Calculated properties

With hybrid DFT (HSE06), we obtain for Ba<sub>2</sub>LaAs<sub>2</sub>Br (space group P-3m1) a formation energy of -1.78 eV/atom. Calculations on Bi2Nb3Te5 (space group R3m) with r2SCAN+rVV10 yield a formation energy of -0.42 eV/atom. With DFT (r2SCAN), we obtain for Mg4ScO5 (space group R-3m) a formation energy of -2.98 eV/atom. With r2SCAN+U, we obtain for GeW6O14 (space group P3) a formation energy of -1.89 eV/atom. Calculations on LiBO<sub>2</sub> (space group R-3m) with DFT (r2SCAN) yield a formation energy of -2.31 eV/atom. Experiment gives LiBO2 (P21/c) a formation enthalpy of -246.7 kcal/mol (298 K). Calculations on Ca2TeSe (space group R-3m) with r2SCAN+rVV10 yield a formation energy of -2.11 eV/atom. Calculations on Li<sub>4</sub>RhPd<sub>6</sub>P<sub>6</sub> (space group Im-3m) with DFT (r2SCAN) yield a formation energy of -0.64 eV/atom. With r2SCAN+rVV10, we obtain for Zr<sub>3</sub>Nb<sub>4</sub>In (space group P4/mmm) a formation energy of -0.09 eV/atom. With DFT (r2SCAN), we obtain for HfZrN2 (space group P63/mmc) a formation energy of -1.91 eV/atom. With r2SCAN+rVV10, we obtain for O1-NiO<sub>2</sub> (space group P-3m1) a formation energy of -0.93 eV/atom. With DFT (r2SCAN), we obtain for Zn<sub>2</sub>SiS<sub>2</sub> (space group Imm2) a formation energy of -0.74 eV/atom. With DFT (r2SCAN), we obtain for Ti<sub>2</sub>PN (space group P6<sub>3</sub>/mmc) a formation energy of -1.57 eV/atom. With DFT (r2SCAN), we obtain for Si<sub>2</sub>C<sub>5</sub> (space group Pna2<sub>1</sub>) a formation energy of 1.05 eV/atom. Calculations on NaGaGeSe<sub>4</sub> (space group I-4) with r2SCAN+rVV10 yield a formation energy of -0.70 eV/atom. Calculations on Ca<sub>2</sub>FeMo<sub>3</sub>O<sub>12</sub> (space group I4<sub>1</sub>/a) with r2SCAN+U yield a formation energy of -2.37 eV/atom. Calculations on ErNiZnSi<sub>2</sub> (space group P4/nmm) with DFT (r2SCAN) yield a formation energy of -0.70 eV/atom. Calculations on NbMoO<sub>4</sub> (space group Pbcn) with r2SCAN+U yield a formation energy of -2.57 eV/atom. With DFT (r2SCAN), we obtain for Mo<sub>2</sub>CH (space group P-3m1) a formation energy of 0.05 eV/atom. Calculations on K3MoO4 (space group Pnma) with r2SCAN+U yield a formation energy of -1.97 eV/atom. With DFT (r2SCAN), we obtain for Sm11Rh4Hg9 (space group Cmmm) a formation energy of -0.69 eV/atom. With DFT (r2SCAN), we obtain for RaAu<sub>2</sub>SiS<sub>4</sub> (space group I222) a formation energy of -0.99 eV/atom. Calculations on LaAsSe (space group Pnma) with DFT (r2SCAN) yield a formation energy of -1.78 eV/atom. Calculations on CsGaSnS<sub>4</sub> (space group P2/c) with r2SCAN+rVV10 yield a formation energy of -0.91 eV/atom. Calculations on RbLuYSbO<sub>6</sub> (space group C2) with DFT (r2SCAN) yield a formation energy of -2.77 eV/atom.